Computed values

When a technetium substitutional on hafnium in monoclinic HfO2 (charge -2, spin 1/2, about C1 symmetry, nucleus: O with 3 Hf at 2.08 to 2.12 Å, 2.66 Å from the atom with the most spin) is calculated with PBEsol on HSE06 geometries, the ¹⁷O hyperfine coupling (A_xx + A_yy + A_zz)/3 is -33.4 MHz, the anisotropic part b of the ¹⁷O hyperfine interaction (A∥ = a_iso + 2b) is -6.69 MHz, the ¹⁷O C_Q is 1.04 MHz and the Voronoi spin population of the atom is 0.050 electrons.